Formula & Case & Theory & Size of the largest atomic moment that opposes the main one (in its PAW sphere) [μB] & Size of the largest atomic moment (in its PAW sphere) [μB] \\
\hline
single Xe atom on suspended graphene containing a hexavacancy (one C6 ring removed) & in its physisorption well & r2SCAN+rVV10 & 0.58 & 0.58 \\
one F atom on free-standing monolayer h-BN with a single N vacancy & the relaxed defect's two sides differ, and one is called the upper, at the transition state for passing through & RPBE-D3(0) on r2SCAN+rVV10 geometries & 0.36 & 0.36 \\